Simulation summary

Compound; Case; Method; Remark; Free energy difference at 25 °C between the two points that fix the ωB97M-V barrier (upper minus lower) [kJ mol⁻¹]
Si(OH)F2-CH2SiH3 Si-C bond oxidation by aqueous H2O2 with F⁻, cluster model of SiC or SiCO; 3 further explicit waters, etchant at 1 mol/L, its parts already together, multistep oxidation; B3LYP-D4/C-PCM; this method missed its lab check; 115.9
Ge–O scission by OH⁻(aq) in the Ge(OH)3-OSiH3 cluster representing the oxide of SiGe; 4 further explicit waters, etchant at 1 mol/L, associative path; B3LYP-D4/C-PCM; this method missed its lab check; 26.0